According to r2SCAN, Ca3IrAl3Si2 (P-62m, No. 189) has a resistivity ρ at 300 K of 54.6 μΩ·cm.

According to PBEsol, Sr2ZnPAs (P21/m, No. 11) has a formation energy of -0.90 eV atom⁻¹.

At the GFN1-xTB (tight binding) level, SnSi8C (R3m) shows a calculated band gap of 0.00 eV.

At the SevenNet-0 (machine-learned potential) level, Si2Ge3C (Imm2, No. 44) (at 10 gigapascals) (remark: doubtful: it relaxed to a cell whose proportions differ from the given one's by over 8%) shows a lowest Γ-point phonon frequency excluding acoustic modes (imaginary reported as negative) of 89.49 cm^-1.

At the PET-OMAD-S (machine-learned potential) level, In2Ga4SbP5 (Cm) shows a longitudinal wave velocity of the polycrystalline aggregate of 4.838 km/s, a vt (polycrystal) of 2.644 km/s and an elastic-constant Debye temperature TD of 309.0 K.

At the HSE06 level, Zr2NbIr2 (Immm, No. 71) shows an atomic volume of 19.0 A^3/atom.

According to PBEsol, GaAl3N3P (Amm2, No. 38) has an elastic-constant Debye temperature TD of 668.4 K.

According to r2SCAN, Cs3TaS2Se2 (Fmm2, No. 42) (remark: without LO-TO splitting) has a top zone-centre optical mode of 431 cm^-1.

At the HSE06+D3(BJ) level, GaSnSe3 (P-31m, No. 162) shows a calculated lowest direct band-gap energy E_dir of 1.068 eV.

According to r2SCAN, Au2AgZn (P4/mmm, No. 123) (at 4 gigapascals) has a DOS near EF (about ±0.2 eV) of 0.255 states/eV per atom and a mean Fermi velocity ⟨vF⟩ of 12.43 10⁵ m/s.

According to SevenNet-l3i5 (machine-learned potential), LuCo2B2 (Fddd, No. 70) (remark: without LO-TO splitting) has a top zone-centre optical mode of 711 cm^-1.

According to PBEsol+DMFT, TiIrGe (P-6m2, No. 187) has a max. long-lived d moment (PM state) of 0.208 μB, a largest equal-time local magnetic moment of any d shell of 1.616 μB and a quasiparticle mass renormalization of 1.163.

According to r2SCAN, Hg2Zn2Se3Te (C2, No. 5) has a maximum phonon frequency at Γ (simulation cell) of 210.2 cm^-1.

At the PBEsol level, MnFeNi10 (C2/m, No. 12) shows a lowest Γ-point phonon frequency excluding acoustic modes (imaginary reported as negative) of 145.6 cm^-1.

According to PBEsol, Fr2SnCl4 (I4/mmm, No. 139) has an elastic-constant Debye temperature TD of 125.7 K.

At the r²SCAN+D3(BJ) level, SiC (Cmmm, No. 65) ((001) biaxial strain, ε = -0.8%) shows an a of 3.760 Å, a length of lattice vector b of 9.549 Å, a unit-cell parameter c of 3.147 Å, a ρ_calc of 2.357 g/cc, an average nearest-neighbor distance of 1.617 Å and a d_min(C–first shell) of 1.367 Å. Experiment gives unstrained SiC (4-layer polytype, P63mc) a density of 3.2 g/cm³ (ceramic, sintered, mixed 4H/6H, powder with 1.69 wt% O).

At the r²SCAN-L level, LiYPtPb (F-43m, No. 216) shows an atomic volume of 19.8 A^3/atom.

At the r²SCAN+rVV10 level, ordered Hf0.5Zr0.5S2 (P2/m, No. 10) (uniaxially strained by -2% along [010]) shows a calculated band gap of 1.09 eV.

According to PBEsol, InAlPSb (R3m, No. 160) ((0001) biaxial strain, ε = -3.6%) has a DOS near EF (about ±0.2 eV) of 0.188 states/eV per atom, a mean Fermi velocity ⟨vF⟩ of 4.656 10⁵ m/s, a strain energy per atom of 22.61 meV per atom and a half-trace of the in-plane stress tensor (compression negative) of -3.423 GPa.

At the LDA level, MgHfPtZn (F-43m, No. 216) ((001) biaxial strain, ε = -0.75%) shows an atomic volume of 15.9 A^3/atom.

According to PET-OMat-S (machine-learned potential), hexagonal Mn3Ge (P63/mmc) (remark: without LO-TO splitting) has a top zone-centre optical mode of 295 cm^-1.

At the r²SCAN-L level, ZrGaAl2 (I4/mmm, No. 139) shows a formation energy of -0.49 eV atom⁻¹.

According to LAK, Ge4PbC3 (P3m1, No. 156) (in the Ge4SnC3 lattice) (remark: doubtful) has a DOS near EF (about ±0.2 eV) of 0.209 states/eV per atom.

According to vdW-DF-cx, K3AuC4N4 (R3c, No. 161) has a formation energy of -0.24 eV atom⁻¹.